First-principles data

* amorphous In-Ga-Zn oxide (In:Ga:Zn = 1:3:6), O atom (bonded to 1 Ga and 2 Zn; 2.96 Å from the defect) at an O vacancy (charge +2; the missing O was bonded to 1 In, 1 Ga and 2 Zn; nearest metals Ga at 2.2 Å, Zn at 2.2 Å, Zn at 2.3 Å, In at 2.5 Å and Zn at 2.9 Å): HSE06 on r2SCAN geometries (remark: such values missed their lab check; a learned potential made the glass) ¹⁷O quadrupolar coupling constant C_Q 5.52 MHz